Computed values

compound & case & functional & remark & total electron-impact ionization cross section at 70 eV [Å²] & total electron-impact ionization cross section at 100 eV [Å²] & total electron-impact ionization cross section at 200 eV [Å²] & total electron-impact ionization cross section at 500 eV [Å²] & total electron-impact ionization cross section at 1000 eV [Å²] \\
\hline
gaseous AlMe2(tBu) & name: (tert-butyl)dimethylaluminium & binary-encounter-Bethe (BEB) theory on G0W0 levels//ωB97X-D3(BJ) & not checked against measurements & 22.1 & 21.1 & 16.3 & 9.32 & 5.59 \\
gaseous SnH2(AsH3) & name: (arsine)dihydridotin & binary-encounter-Bethe (BEB) theory on G0W0 levels//ωB97X-D3(BJ) & not checked against measurements & 11.2 & 10.1 & 7.17 & 3.86 & 2.26 \\
gaseous GaCl2(hmds) & name: (bis(trimethylsilyl)amido)dichlorogallium & binary-encounter-Bethe (BEB) theory on G0W0 levels//ωB97X-D3(BJ) & not checked against measurements & 36.8 & 35.4 & 27.8 & 16.3 & 9.91 \\
gaseous Sb(SiH3) & name: (silyl)antimony & binary-encounter-Bethe (BEB) theory on G0W0 levels//ωB97X-D3(BJ) & not checked against measurements & 9.94 & 8.92 & 6.31 & 3.39 & 1.98 \\